Simulation summary

- gas-phase dissociation GaMe2(NSi2H6) → GaMe(NSi2H6) + CH3: r2SCAN-D4//ωB97X-D3(BJ) (remark: not checked against measurements) 0 K bond dissociation energy 2.99 eV
- InAs in F-43m, in tension along [110], other stresses relaxed: r2SCAN min. In-As distance at max. stress (neighbors defined at zero strain) 2.64 Å, longest In-As distance at maximum stress among pairs that are neighbours in the undeformed lattice 2.86 Å
- interstitial C at the metastable form of the coincidence interface of IrAl(110) with O-terminated α-quartz SiO2(0001), one solute atom per 1.27 nm², matched at 10:6 surface cells, rotated by 0°, SiO2 strained by 1.4% and -0.6%: r2SCAN (remark: not checked against measurements; an idealized interface, with no sites tried inside the SiO2; the partner has distorted; the clean interface may be only metastable; the host has moments that may be an artifact; the conductor would break within itself first; the fracture surfaces are metastable; the bare oxygen-rich face may have a lower form) bulk-to-free-surface segregation energy of an interstitial solute, bulk IrAl to IrAl fracture surface (negative ⇒ segregation favoured) -5.06 eV
- a single Ir adatom on W(110) under 1.5% of biaxial tension: PBEsol (remark: the same calculation in r2SCAN+rVV10 missed its lab check on metal adatoms) adatom binding energy relative to the free atom (negative = bound) -8.572 eV
- electron-induced dipolar dissociation of gaseous VH4 into H⁻ and rearranged VH3⁺: r2SCAN-D4//ωB97X-D3(BJ) (remark: not checked against measurements) thermodynamic threshold (T = 0 K) 8.19 eV
- P42/mnm phase of SnO2 containing 1.7×10²¹ titanium atoms per cm³ in place of 6.25% of its tin atoms, periodic array of neutral dopants, at the undoped r2SCAN lattice, no spin-orbit coupling: TASK on r2SCAN geometries (remark: not checked against measurements) number of free carriers each dopant contributes to the host bands 0.00
- bare AlN(10-10) surface, C atom (bonded to 3 H and Ga; one of 2 alike) of intact adsorbed GaMe3, coverage 1.08 per nm²: r2SCAN ΔSCF on r2SCAN+rVV10 geometries (remark: its lab check passed, but had no case like this; partly dissociated, with a bond stretched by over 18%; at best metastable, as a reacted form is lower) carbon 1s ionisation energy referred to the adsorbate-free surface's vacuum level after calibration against a single measured line 288.43 eV
- gaseous HfCpBr2, name: dibromo(cyclopentadienyl)hafnium: binary-encounter-Bethe (BEB) theory on Hartree-Fock orbitals with an ωB97M-V threshold (remark: not checked against measurements; Hartree-Fock's electronic state may differ from DFT's) σ_ion (total, electron impact, 50 eV) 21.7 Å², σ_ion (total, electron impact, 70 eV) 22.4 Å², σ_ion (total, electron impact, 100 eV) 21.3 Å², σ_ion (total, electron impact, 200 eV) 16.5 Å², σ_ion (total, electron impact, 500 eV) 9.47 Å², σ_ion (total, electron impact, 1000 eV) 5.70 Å²